Computed values

We ran HSE on a (110)-oriented surface of cubic Ba2LuWO6 (space group Fm-3m) (11.7 Å thick film) (remark: doubtful: it includes the strain energy of another functional's geometry) and found that its surface energy is 1.13 J/m².

When a (11-20)-oriented surface of rhombohedral potassium hexafluoroarsenate (space group R-3m) (7.5 Å thick film) is calculated with HSE, the theoretical band gap is 8.39 eV.